DFT results

amorphous Ga-Zn oxide (Ga:Zn = 2:1), O atom (bonded to 3 Ga; 3.06 Å from the defect) at an O vacancy (charge 0; the missing O was bonded to 2 Ga and 1 Zn; nearest metals Ga at 1.5 Å, Ga at 1.7 Å, Zn at 2.6 Å, Zn at 3.2 Å and Ga at 3.6 Å); r²SCAN (remark: not checked against measurements; a learned potential made the glass; with the core hole its sign may differ); ΔE_B(O 1s, initial state) with respect to the pristine-film O average: 0.21 eV; O 1s binding energy shift without final-state effects, relative to the same atom in the absence of the defect: -0.16 eV
amorphous oxide of Ga and Zn in the atomic ratio 1:2, O atom (bonded to 1 Ga and 3 Zn; 3.43 Å from the defect) at interstitial H (charge -1; as H on metal; nearest metals Zn at 1.6 Å, Ga at 2.9 Å, Zn at 3.0 Å, Zn at 3.2 Å and Ga at 3.4 Å); r²SCAN (remark: not checked against measurements; a learned potential made the glass; usually not the lowest form at this charge; without the cell's charged background, about 0.2 eV higher per unit of positive charge; with the core hole its sign may differ); ΔE_B(O 1s, initial state) with respect to the pristine-film O average: -0.27 eV; O 1s binding energy shift without final-state effects, relative to the same atom in the absence of the defect: -0.10 eV
amorphous oxide of Ga and Zn in the atomic ratio 5:1, O atom (bonded to 3 Ga; 1.56 Å from the defect) at interstitial H (charge +1; as a hydroxyl; nearest metals Ga at 2.4 Å, Zn at 2.5 Å, Zn at 2.5 Å, Ga at 2.6 Å and Ga at 2.8 Å); r²SCAN (remark: not checked against measurements; a learned potential made the glass; without the cell's charged background, about 0.2 eV higher per unit of positive charge; with the core hole its sign may differ); ΔE_B(O 1s, initial state) with respect to the pristine-film O average: 0.28 eV; O 1s binding energy shift without final-state effects, relative to the same atom in the absence of the defect: 0.37 eV
amorphous In-Ga-Zn oxide (In:Ga:Zn = 1:4:1), O atom (bonded to 2 Ga and 1 Zn; 3.09 Å from the defect) at an O vacancy (charge 0; the missing O was bonded to 3 Ga; nearest metals Ga at 2.2 Å, Ga at 2.3 Å, Ga at 2.3 Å, Zn at 2.8 Å and Ga at 3.1 Å); r²SCAN (remark: not checked against measurements; a learned potential made the glass; includes a lasting rearrangement of the glass; with the core hole its sign may differ); ΔE_B(O 1s, initial state) with respect to the pristine-film O average: -0.19 eV; O 1s binding energy shift without final-state effects, relative to the same atom in the absence of the defect: 0.03 eV
amorphous oxide of In and Ga in the atomic ratio 1:5, O atom (bonded to 3 Ga; 2.62 Å from the defect) at interstitial H (charge -1; as a hydroxyl; nearest metals Ga at 2.3 Å, Ga at 2.5 Å, Ga at 2.6 Å, Ga at 2.7 Å and Ga at 2.7 Å); r²SCAN (remark: not checked against measurements; a learned potential made the glass; metals trap two of the electrons, and in HSE06 such forms are almost never as stable as charge +1; includes a lasting rearrangement of the glass; without the cell's charged background, about 0.2 eV higher per unit of positive charge; with the core hole its sign may differ); ΔE_B(O 1s, initial state) with respect to the pristine-film O average: 0.70 eV; O 1s binding energy shift without final-state effects, relative to the same atom in the absence of the defect: -0.01 eV
amorphous oxide of In and Ga in the atomic ratio 2:1, O atom (of a hydroxyl; neighbours In at 2.09 Å (which has 7 O), In at 2.19 Å (6 O), In at 2.36 Å (6 O); H at 1.006 Å; 1.01 Å from the defect) at interstitial H (charge +1; as a hydroxyl; nearest metals In at 2.3 Å, In at 2.5 Å, In at 2.8 Å, In at 2.8 Å and In at 2.8 Å); r²SCAN (remark: not checked against measurements; a learned potential made the glass; without the cell's charged background, about 0.2 eV higher per unit of positive charge; with the core hole its sign may differ); ΔE_B(O 1s, initial state) with respect to the pristine-film O average: 0.30 eV; O 1s binding energy shift without final-state effects, relative to the same atom in the absence of the defect: 0.68 eV
Ga2O3 in the amorphous state, O atom (bonded to 3 Ga; 2.73 Å from the defect) at interstitial H (charge +1; as a hydroxyl; nearest metals Ga at 2.4 Å, Ga at 2.4 Å, Ga at 2.5 Å, Ga at 2.5 Å and Ga at 2.6 Å); r²SCAN (remark: not checked against measurements; a learned potential made the glass; without the cell's charged background, about 0.2 eV higher per unit of positive charge; with the core hole its sign may differ); ΔE_B(O 1s, initial state) with respect to the pristine-film O average: -0.21 eV; O 1s binding energy shift without final-state effects, relative to the same atom in the absence of the defect: 0.40 eV
amorphous oxide of Ga and Zn in the atomic ratio 1:5, O atom (bonded to 1 Ga and 2 Zn; 3.36 Å from the defect) at an O vacancy holding one H (charge -1; as H on metal; the missing O was bonded to 4 Zn; nearest metals Zn at 1.6 Å, Zn at 1.8 Å, Zn at 1.8 Å, Zn at 2.5 Å and Zn at 3.4 Å); r²SCAN (remark: not checked against measurements; a learned potential made the glass; metals trap two of the electrons, and in HSE06 such forms are almost never as stable as charge +1; without the cell's charged background, about 0.2 eV higher per unit of positive charge; with the core hole its sign may differ); ΔE_B(O 1s, initial state) with respect to the pristine-film O average: -0.37 eV; O 1s binding energy shift without final-state effects, relative to the same atom in the absence of the defect: -0.28 eV